We ran PBE+D3 on Mg2ZnCl6 [C2/m] (remark: doubtful: it includes the strain energy of another functional's geometry) and found that its formation energy per atom is -1.69 eV atom⁻¹.